Calculated properties

Within GW (G₀W₀@r2SCAN), orthorhombic BiSbSe₃ (start: r²SCAN) is found to have a computed E_gap of 1.4 eV. FeAg₂₄Sn₇ (Imm2) was studied in LDA, where its computed E_gap equals 0.0 eV.